{"formula": "In2 Ni1 Rh1", "sg": "No. 123", "xc": "DFT-HSE06", "computed energy gap [eV]": 0.0}
{"formula": "Cl2 F1 O1 P1", "sg": "No. 14", "xc": "evGW0@PBEsol", "computed minimum direct band gap [eV]": 9.303}
{"formula": "Ba2 La1 S6 Ta1", "sg": "No. 148", "xc": "DFT-r2SCAN", "remark": "doubtful", "hole effective mass mh* harmonically averaged over directions [m_e]": 1.747}
{"formula": "K2Au2SeS3", "sg": "Amm2", "xc": "SevenNet-0 (machine-learned potential)", "E_form [eV per atom]": -0.6}
{"formula": "Cl4 F2 K2 Si1", "sg": "No. 12", "xc": "DFT-PBEsol", "remark": "doubtful", "hole effective mass mh* harmonically averaged over directions [m_e]": 1.412}
{"formula": "Ag1 Al1", "sg": "No. 6", "xc": "DFT (LDA)", "density of states N(E) averaged over approximately EF ± 0.2 eV [states/eV per atom]": 0.268}
{"formula": "Au1 K1 O2", "sg": "No. 63", "xc": "AK13", "computed minimum direct band gap [eV]": 2.360}
{"formula": "Ga5 Ir1 La1", "sg": "No. 123", "xc": "MACE-MPA-0 (machine-learned potential)", "remark": "without LO-TO splitting", "highest Γ-point phonon frequency [cm-1]": 216}
{"formula": "Ca1 O4 Sr1", "sg": "No. 13", "xc": "DFT (LDA)", "hole effective mass mh* harmonically averaged over directions [m_e]": 1.467}
{"formula": "hexagonal-diamond Ge", "case": "under uniaxial strain of -1% in the [1-100] direction", "xc": "DFT-HSE06", "computed minimum direct band gap [eV]": 0.332}
{"formula": "Al2O3", "sg": "R3m", "xc": "DFT-PBEsol", "lowest optical phonon frequency at Γ (imaginary shown as negative) [cm-1]": 224.3, "lattice thermal conductivity at 300 K, averaged over x, y and z [W m-1 K-1]": 17.76, "phonon thermal conductivity κph in the plane normal to c at 300 K [W m-1 K-1]": 17.64, "lattice contribution to the c-axis thermal conductivity at 300 K [W m-1 K-1]": 18.01, "average lattice thermal conductivity of the isotopically pure crystal at 300 K [W m-1 K-1]": 17.77, "observed": "Al2O3 (corundum, R-3c): thermal conductivity = 0.3 W/(cm K) (in the basal plane, 298 K); Al2O3 (sapphire, R-3c): thermal conductivity = 35 W/(m K) (single crystal, along c, 311 K, high vacuum apparatus); Al2O3 (α, R-3c): thermal conductivity = 30 W/(m K) (298 K)"}
{"formula": "Ag1 Cu2 I4", "sg": "No. 82", "xc": "DFT-r2SCAN", "computed energy gap [eV]": 0.0}